Calculated properties

We ran PBEsol ΔSCF on r²SCAN+rVV10 geometries on an O atom (bonded to H and C; donating an H bond to O) of intact adsorbed HCOOH on bare, unpassivated amorphous InGaZnO4 (surface coverage 0.86 nm⁻²) (remark: not checked against measurements; one small patch, and a learned potential made the glass; at best metastable, as a reacted form is lower) and found that its ΔBE(O 1s) vs. O bonded to H and C in HCOOH(g) is -1.07 eV.
When gaseous ZnCl(NiPr2) (name: chloro(diisopropylamido)zinc) is calculated with binary-encounter-Bethe (BEB) theory on Hartree-Fock orbitals with an ωB97M-V threshold (remark: not checked against measurements), the Maxwellian electron-impact ionization rate coefficient at T_e = 2 eV is 6.2e-16 m³/s, the Maxwellian electron-impact ionization rate coefficient at T_e = 3 eV is 4.4e-15 m³/s, the Maxwellian electron-impact ionization rate coefficient at T_e = 5 eV is 2.8e-14 m³/s and the Maxwellian electron-impact ionization rate coefficient at T_e = 10 eV is 1.5e-13 m³/s.